DFT results

Sn3Nb4 [I4/mmm], (101) facet, 10.6 Å thick film / PET-OMat-S (machine-learned potential) / E_surf: 1.6 J/m^2
InZnPd2 [Fm-3m], (110) facet, 4.4 Å thick film / r²SCAN+D3(BJ) / E_surf: 1.4 J/m^2
ThTlTe2Br [P21/m], (010) surface, 6.7 Å film / r²SCAN+SOC (remark: doubtful: it includes the strain energy of another functional's geometry) / E_surf: 0.4 J/m^2
AlIn2NAs2 [I-4m2], (100) facet, 4.0 Å thick film / optPBE-vdW (remark: doubtful: it includes the strain energy of another functional's geometry) / E_surf: 0.6 J/m^2
CdPb2SSe2 [Imm2], (010) facet, 8.9 Å thick film / GGA-PBEsol / E_surf: 0.3 J/m^2
Ca6Ba [R-3], (10-10) facet, 9.5 Å thick film / MS-PBEl (remark: doubtful: it includes the strain energy of another functional's geometry) / E_surf: 0.5 J/m^2
IrB2 (iridium diboride) [Pmmn], (001) facet, 8.0 Å thick film / MACE-MPA-0 (machine-learned potential) / E_surf: 2.4 J/m^2
TlPdGd [P-62m], (10-10) facet, 6.7 Å thick film / r²SCAN / E_surf: 1.2 J/m^2
LaPdNiSb2 [P4/nmm], (100) surface, 6.8 Å film / r²SCAN / E_surf: 0.9 J/m^2
Mo4Nb5 [P-3m1], (10-10) facet, 7.8 Å thick film / r²SCAN / E_surf: 2.9 J/m^2
double perovskite ReLa2LiO6, (010) facet, 8.5 Å thick film / r²SCAN+rVV10 (remark: doubtful: it includes the strain energy of another functional's geometry) / E_surf: 1.4 J/m^2
BaTiO3 (barium metatitanate) [P2_1/m], (001) facet, 6.3 Å thick film / rigid-ion Morse (force field) / E_surf: 0.4 J/m^2